| Crystal | Symmetry | Theory | Conduction-band effective mass [m_0] |
|---|---|---|---|
| CsKRb2Mg4Sb4 | I4mm | r2SCAN+D3(BJ) | 0.30 |